Relaxed structures from a DFT study of these cases, among others:
- the reaction O(surface) + H2S(g) → S(surface) + H2O(g) on initially bare α-Al2O3(1-102), after replacing 0.8 O per nm² by S
- the reaction O(surface) + 1/2 S2(g) → S(surface) + 1/2 O2(g) on initially bare α-Al2O3(1-102), after replacing 0.8 O per nm² by S
- the reaction O(surface) + H2S(g) → S(surface) + H2O(g) on initially bare α-Al2O3(1-102), after replacing 1.6 O per nm² by S
- the reaction O(surface) + 1/2 S2(g) → S(surface) + 1/2 O2(g) on initially bare α-Al2O3(1-102), after replacing 1.6 O per nm² by S
- the reaction O(surface) + H2S(g) → S(surface) + H2O(g) on initially bare α-Al2O3(1-102), after replacing 4.1 O per nm² by S
- the reaction O(surface) + 1/2 S2(g) → S(surface) + 1/2 O2(g) on initially bare α-Al2O3(1-102), after replacing 4.1 O per nm² by S
- the reaction O(surface) + H2S(g) → S(surface) + H2O(g) on initially bare α-Al2O3(1-102), after replacing 6.6 O per nm² by S
- the reaction O(surface) + 1/2 S2(g) → S(surface) + 1/2 O2(g) on initially bare α-Al2O3(1-102), after replacing 6.6 O per nm² by S

They can include metastable forms and reference structures, such as a clean host or a free molecule. Learned potentials proposed many of the starting structures, and made any amorphous part.

The surface at one coverage (Al60O80S10), relaxed in r2SCAN+rVV10 with the first 50 atoms held:
150
Lattice="10.7983 0 0 0.6738 11.2722 0 0 0 28" pbc="T T F"
O 1.942 0.214 2
O 6.597 0.615 2
O 8.556 2.468 2
O 2.412 2.869 2
O 4.371 4.723 2
O 9.026 5.123 2
O 10.985 6.977 2
O 4.841 7.378 2
O 6.8 9.231 2
O 0.657 9.632 2
Al 8.32 0.701 2.405
Al 1.066 1.7 2.405
Al 4.136 2.955 2.405
Al 7.68 3.955 2.405
Al 10.75 5.21 2.405
Al 3.495 6.209 2.405
Al 6.565 7.464 2.405
Al 10.109 8.464 2.405
Al 2.38 9.719 2.405
Al 5.924 10.718 2.405
O 10.227 0.906 2.92
O 4.373 1.151 2.92
O 6.042 3.16 2.92
O 10.987 3.405 2.92
O 1.858 5.415 2.92
O 6.802 5.66 2.92
O 8.472 7.669 2.92
O 2.617 7.914 2.92
O 4.287 9.924 2.92
O 9.231 10.169 2.92
Al 2.884 0.315 3.686
Al 6.163 1.457 3.686
Al 9.498 2.569 3.686
Al 1.979 3.712 3.686
Al 5.314 4.824 3.686
Al 8.592 5.966 3.686
Al 1.129 7.078 3.686
Al 4.408 8.221 3.686
Al 7.743 9.333 3.686
Al 11.021 10.475 3.686
O 7.975 1.323 4.135
O 1.775 1.754 4.135
O 3.791 3.577 4.135
O 8.389 4.008 4.135
O 10.404 5.831 4.135
O 4.204 6.263 4.135
O 6.22 8.086 4.135
O 10.818 8.517 4.135
O 2.035 10.34 4.135
O 6.633 10.772 4.135
O 5.501 1.721 5.415
O 10.115 2.154 5.423
O 1.311 3.974 5.425
O 5.925 4.398 5.411
O 7.904 6.225 5.412
O 1.714 6.664 5.399
O 3.71 8.504 5.407
O 8.322 8.912 5.399
O 10.339 10.741 5.407
O 4.16 11.163 5.432
Al 8.622 0.954 5.816
Al 1.128 2.056 5.814
Al 4.413 3.164 5.811
Al 7.743 4.283 5.828
Al 11.012 5.422 5.806
Al 3.516 6.545 5.786
Al 6.813 7.695 5.79
Al 10.123 8.807 5.797
Al 2.632 9.972 5.794
Al 5.98 11.086 5.805
O 7.108 0.091 6.475
O 1.241 0.34 6.507
O 2.936 2.317 6.507
O 9.53 4.574 6.543
O 3.658 4.845 6.473
O 5.31 6.866 6.498
O 10.241 7.093 6.495
O 1.143 9.114 6.457
O 6.055 9.369 6.482
O 7.888 2.611 6.563
Al 4.537 8.565 7.146
Al 3.087 0.623 7.23
Al 6.385 1.792 7.214
Al 2.203 4.043 7.239
Al 5.484 5.123 7.171
Al 8.695 6.264 7.178
Al 1.27 7.448 7.168
Al 7.898 9.678 7.179
Al 11.194 10.779 7.174
Al 9.718 2.884 7.333
O 3.055 7.302 7.542
O 7.631 7.76 7.537
O 4.889 0.534 7.629
O 9.498 0.964 7.579
O 0.767 2.801 7.641
O 5.297 3.214 7.574
O 7.24 5.118 7.637
O 1.077 5.509 7.567
O 9.675 9.527 7.57
O 3.493 9.983 7.633
O 7.065 1.305 8.811
O 4.791 5.39 8.809
O 9.203 5.933 8.841
O 0.972 10.311 8.805
O 2.409 0.81 8.935
O 2.889 3.59 8.885
O 0.59 7.726 8.853
O 4.987 8.168 8.892
O 7.135 9.868 8.858
Al 10.898 6.05 9.018
Al 6.71 8.161 9.046
O 9.403 2.953 9.13
Al 3.881 6.796 9.069
Al 1.673 2.367 9.22
Al 2.62 10.405 9.229
Al 5.782 0.197 9.271
Al 8.75 1.218 9.312
Al 4.699 3.638 9.334
Al 10.391 9.243 9.296
Al 7.689 5.185 9.623
O 9.644 10.804 9.962
O 6.391 3.975 10.092
O 7.192 6.964 10.24
O 0.568 4.995 10.283
O 2.968 6.764 10.51
S 4.752 1.6 10.738
O 0.779 2.399 10.724
Al 10.144 3.615 10.711
O 9.69 8.311 10.792
O 2.663 9.733 10.867
O 8.726 4.706 11.042
Al 6.502 2.953 11.548
Al 1.766 5.578 11.459
Al 8.033 7.919 11.486
S 8.487 1.778 11.679
Al 2.751 8.076 11.664
Al 9.198 10.802 11.672
S 7.164 9.907 11.951
S 3.27 4.163 12.12
O 1.223 7.165 12.107
Al 1.592 2.691 12.343
Al 10.552 8.014 12.378
Al 2.506 10.457 12.645
Al 8.621 4.812 12.81
S 10.921 10.111 13.046
S 10.793 4.142 13.127
S 6.659 4.084 13.447
S 8.787 7.037 13.414
S 3.621 8.751 13.504
S 2.288 1.059 13.572

The surface at one coverage (Al60O75S15), relaxed in r2SCAN+rVV10 with the first 50 atoms held:
150
Lattice="10.7983 0 0 0.6738 11.2722 0 0 0 28" pbc="T T F"
O 1.942 0.214 2
O 6.597 0.615 2
O 8.556 2.468 2
O 2.412 2.869 2
O 4.371 4.723 2
O 9.026 5.123 2
O 10.985 6.977 2
O 4.841 7.378 2
O 6.8 9.231 2
O 0.657 9.632 2
Al 8.32 0.701 2.405
Al 1.066 1.7 2.405
Al 4.136 2.955 2.405
Al 7.68 3.955 2.405
Al 10.75 5.21 2.405
Al 3.495 6.209 2.405
Al 6.565 7.464 2.405
Al 10.109 8.464 2.405
Al 2.38 9.719 2.405
Al 5.924 10.718 2.405
O 10.227 0.906 2.92
O 4.373 1.151 2.92
O 6.042 3.16 2.92
O 10.987 3.405 2.92
O 1.858 5.415 2.92
O 6.802 5.66 2.92
O 8.472 7.669 2.92
O 2.617 7.914 2.92
O 4.287 9.924 2.92
O 9.231 10.169 2.92
Al 2.884 0.315 3.686
Al 6.163 1.457 3.686
Al 9.498 2.569 3.686
Al 1.979 3.712 3.686
Al 5.314 4.824 3.686
Al 8.592 5.966 3.686
Al 1.129 7.078 3.686
Al 4.408 8.221 3.686
Al 7.743 9.333 3.686
Al 11.021 10.475 3.686
O 7.975 1.323 4.135
O 1.775 1.754 4.135
O 3.791 3.577 4.135
O 8.389 4.008 4.135
O 10.404 5.831 4.135
O 4.204 6.263 4.135
O 6.22 8.086 4.135
O 10.818 8.517 4.135
O 2.035 10.34 4.135
O 6.633 10.772 4.135
O 5.5 1.73 5.414
O 10.109 2.154 5.415
O 1.3 3.997 5.428
O 5.909 4.403 5.412
O 7.898 6.227 5.435
O 1.712 6.666 5.431
O 3.726 8.478 5.413
O 8.322 8.885 5.425
O 10.34 10.743 5.402
O 4.185 11.161 5.394
Al 8.599 0.935 5.81
Al 1.117 2.072 5.801
Al 4.414 3.196 5.808
Al 7.723 4.291 5.816
Al 10.993 5.446 5.82
Al 3.526 6.561 5.798
Al 6.822 7.689 5.802
Al 10.129 8.793 5.809
Al 2.643 9.932 5.787
Al 6.011 11.06 5.801
O 7.112 0.06 6.483
O 1.248 0.342 6.466
O 2.922 2.351 6.462
O 7.862 2.591 6.499
O 9.522 4.575 6.514
O 3.654 4.869 6.479
O 5.331 6.857 6.513
O 10.23 7.088 6.525
O 1.146 9.102 6.467
O 6.089 9.349 6.506
Al 3.118 0.654 7.089
Al 11.2 10.803 7.139
Al 6.362 1.818 7.18
Al 2.182 4.087 7.215
Al 5.471 5.134 7.217
Al 8.694 6.245 7.234
Al 1.282 7.434 7.227
Al 4.586 8.527 7.192
Al 7.892 9.644 7.237
Al 9.683 2.879 7.252
O 3.531 9.978 7.537
O 4.892 0.527 7.562
O 9.5 0.982 7.582
O 0.721 2.812 7.615
O 5.259 3.228 7.596
O 7.256 5.012 7.615
O 1.058 5.513 7.638
O 3.076 7.322 7.631
O 9.69 9.56 7.562
O 7.654 7.732 7.676
O 2.51 0.866 8.759
O 7.009 1.308 8.782
O 4.745 5.434 8.847
O 1.026 10.341 8.778
O 2.851 3.614 8.85
O 9.208 5.792 8.876
O 0.588 7.728 8.886
O 5.082 8.177 8.904
O 7.139 9.879 8.946
O 9.074 3.066 8.957
Al 2.697 10.494 9.047
Al 1.683 2.348 9.107
Al 5.735 0.184 9.159
Al 10.897 6.047 9.156
Al 3.898 6.882 9.243
Al 10.431 9.322 9.247
Al 8.697 1.281 9.306
Al 6.832 8.157 9.298
Al 4.621 3.732 9.39
Al 8.011 4.465 9.383
O 9.661 10.889 9.967
O 6.404 3.807 10.056
O 0.563 5.087 10.539
O 2.936 6.871 10.737
S 4.729 1.401 10.76
S 9.214 8.187 10.77
S 0.644 1.853 10.944
S 6.274 6.811 11.106
S 3.183 10.055 11.131
O 8.725 4.692 11.168
Al 10.266 3.812 11.418
Al 6.413 2.853 11.574
S 8.396 1.825 11.676
Al 1.857 5.519 11.695
Al 9.199 10.825 11.683
S 3.564 4.112 11.78
Al 3.076 8.061 12.082
Al 7.693 5.433 12.395
S 6.978 10.352 12.352
Al 2.123 2.582 12.649
Al 4.745 10.944 12.604
Al 10.121 8.21 12.831
Al 6.619 8.224 12.859
S 1.348 7.186 13.205
S 0.529 4.023 13.39
S 10.478 10.278 13.373
S 6.459 4.01 13.461
S 4.569 8.645 13.71
S 8.358 7.087 13.879
S 3.041 1.051 13.952
